Computed values

At the optB88-vdW//rev-vdW-DF2 level, RuO4(g) + 8 N2H4(g) → Ru(s) + 8 NHNH(g) + 4 H2(g) + 4 H2O(g) (remark: this method missed its lab check, putting depositions too far uphill) shows a reaction energy (electronic) of 4.24 eV, a ΔG_rxn (200 °C, each gas at 1 bar) of -1.98 eV, a ΔG_rxn (300 °C, each gas at 1 bar) of -2.97 eV and a ΔG_rxn (400 °C, each gas at 1 bar) of -3.96 eV.
At the optB88-vdW//rev-vdW-DF2 level, the reaction 2/3 Al(CH3)3(g) + MoO2Br2(g) → Mo(s) + 2/3 AlBr3(g) + 2 CO(g) + 3 H2(g) (remark: this method missed its lab check, putting depositions too far uphill) shows a reaction energy (electronic) of 2.85 eV, a ΔG_rxn (200 °C, each gas at 1 bar) of -0.01 eV, a ΔG_rxn (300 °C, each gas at 1 bar) of -0.48 eV and a ΔG_rxn (400 °C, each gas at 1 bar) of -0.96 eV.
According to RPBE//rev-vdW-DF2, the reaction Rh(EtCp)(chd)(g) + 13 NH3(g) → Rh(s) + 13 HCN(g) + 43/2 H2(g) (chd: 1,3-cyclohexadiene) (remark: this method missed its lab check, putting depositions too far uphill) has a reaction energy (electronic) of 26.16 eV, a ΔG_rxn (200 °C, each gas at 1 bar) of 7.95 eV, a ΔG_rxn (300 °C, each gas at 1 bar) of 5.19 eV and a ΔG_rxn (400 °C, each gas at 1 bar) of 2.37 eV.